First-principles data

Q: What does MS2 give for cubic AgPdTi₆ (Pm3̄)?
A: The volume is 16.2 Å³ per atom.

Q: What does r2SCAN meta-GGA give for TlInZnSiTe4 (I222) (+0.5% uniaxial strain along [100])?
A: The calculated energy band gap is 0.46 eV.

Task: estimate the r2SCAN meta-GGA result for BaPt2Sn2 (I4/mmm).
Answer: density of states within about 0.2 eV of the Fermi energy 0.521 states/eV per atom

Q: What does r2SCAN meta-GGA give for monoclinic PbSnAg₂Br₆ (Cm) ((001) in-plane biaxial strain of -1%) (remark: without LO-TO splitting)?
A: The ω_max(Γ) is 155 cm^-1.

Q: What does rVV10 give for TaN2F4 (P-1) (+1.5% uniaxial strain along [001])?
A: The volume is 17.0 Å³ per atom.

Measurements on unstrained PtS (tetragonal, B17, P42/mmc) find an optical gap of 0.8 eV (polycrystal).
Task: estimate the optB86b-vdW result for tetragonal PtS (P4₂/mmc) ((110) in-plane biaxial strain of -1.6%).
Answer: calculated energy band gap 0.45 eV

Q: What does DFT (PBEsol) give for trigonal Tl₂Al₂SSe₃ (P3m1) (remark: without LO-TO splitting)?
A: The ω_max(Γ) is 383 cm^-1.

Task: estimate the DFT (PBEsol) result for rhombohedral AuKICl (R3m).
Answer: lattice constant a 5.217 angstrom, cell parameter along the c axis 22.63 angstrom, ρ 3.720 g/cm^3 and ⟨dNN⟩ 2.555 angstrom

Q: What does r2SCAN meta-GGA give for cubic MnCrNb₂ (Fm3̄m) (-1% axial strain in the [001] direction)?
A: The volume is 14.4 Å³ per atom.

Task: estimate the DFT (PBEsol) result for tetragonal Cd₂Au₅Ag (I4/mmm) (lattice parameters set to AgAu₅In₂ values) (remark: without LO-TO splitting).
Answer: ω_max(Γ) 150 cm^-1

Task: estimate the DFT-LDA result for rhombohedral AuMg₂N (R3m).
Answer: volume 13.9 Å³ per atom

Task: estimate the PBEsol+DMFT result for orthorhombic V₂ScN₃ (Immm) (lattice parameters set to ScTi₂N₃ values).
Answer: maximum long-time d-shell magnetic moment in the paramagnetic phase 0.726 μB, instantaneous d-shell moment (maximum over sites) 1.868 μB and QP mass enhancement 1.897

Task: estimate the r2SCAN meta-GGA result for Ca6ZrS8 (Fm-3m).
Answer: average electron effective mass 0.66 m₀

Q: What does DFT-LDA give for tetragonal Zr₅HfN₆ (P4/mmm)?
A: The calculated energy band gap is 0.00 eV.

Q: What does HSE06@PBE give for RbAuSe (Cmcm)?
A: The calculated minimum vertical band gap is 2.888 eV.

Q: What does r2SCAN meta-GGA give for rhombohedral Bi₂AgRuO₆ (R3) (remark: doubtful)?
A: The frequency of the lowest Γ-point optical mode (negative values denote imaginary frequencies) is 58.00 cm^-1.